| compound | space group | method | heat of formation [eV per atom] |
|---|---|---|---|
| K$_{4}$V$_{2}$O$_{5}$S$_{2}$ | C2/m, #12 | r²SCAN | -2.15 |
| ThMgSi$_{2}$ | I4$_{1}$/amd, #141 | r²SCAN | -0.53 |